{"formula": "InGaBi2", "sg": "P3m1", "xc": "PET-OMAD-S (machine-learned potential)", "incompressibility [GPa]": 36}
{"formula": "InAg3O2", "sg": "R-3m", "case": "at 7.5 GPa", "xc": "PBEsol", "lowest ω_opt(Γ) (< 0 if imaginary) [1/cm]": 35.17}
{"formula": "RuIrCo", "sg": "Imm2", "case": "-1.6% uniaxial strain along [001]", "xc": "PBE", "cell volume per atom [Å³/atom]": 12.9}
{"formula": "Ru4Ge3Sn", "sg": "R3", "xc": "PBE", "cell volume per atom [Å³/atom]": 15.4}
{"formula": "KSrIn3P4", "sg": "P-43m", "xc": "PBEsol", "E_f [eV per atom]": -0.07}
{"formula": "MnCoNiGe", "sg": "F-43m", "xc": "PBE", "D_calc [g/cm3]": 8.404, "mean NN distance [angstrom]": 2.506, "unit-cell parameter a [angstrom]": 5.787, "Ge-site bond length averaged over the 8 nearest neighbours [angstrom]": 2.506}
{"formula": "Ag2CuSn", "sg": "P3m1", "xc": "r²SCAN", "average Fermi velocity [10⁵ m/s]": 9.761}
{"formula": "HfTiS4", "case": "2D sheet, +3% biaxial strain in its plane", "xc": "PBEsol", "ionization potential [eV]": 6.34}
{"formula": "InAlPAs", "sg": "Pmm2", "case": "on the lattice of InGaPAs", "xc": "PBEsol", "Voigt–Reuss–Hill shear modulus [GPa]": 34.89, "Young's modulus E in the Hill approximation [GPa]": 89.88, "VRH Poisson's ratio": 0.288, "polycrystalline longitudinal sound velocity [km s⁻¹]": 5.225, "polycrystalline transverse sound velocity [km s⁻¹]": 2.851}
{"formula": "Ag2TaNbO6", "sg": "R3", "case": "+3.6% biaxial strain in the (0001) plane", "xc": "PBEsol", "me* [m_e]": 0.82}
{"formula": "Cu2InScO4", "sg": "P-3m1", "xc": "PBE", "me* [m_e]": 0.48}
{"formula": "tetragonal barium peroxide", "case": "+2% biaxial strain in the (110) plane", "xc": "PBE", "strain energy [meV per atom]": 4.450, "mean biaxial stress (tension positive) [GPa]": 2.224}